* 3-atom niobium nucleus on the graphene surface, lowest-energy 2D structure, lying flat: r2SCAN+rVV10 minimum Nb-Nb interatomic distance in the cluster 2.40 Å, shortest bond length to surface C 2.24 Å, sum of the Bader charges of the cluster atoms 1.43 e, Σm_Hirshfeld over the cluster atoms (spin only) 0.9 μB, energy to detach the cluster from the support with its shape held frozen (positive if bound) 3.37 eV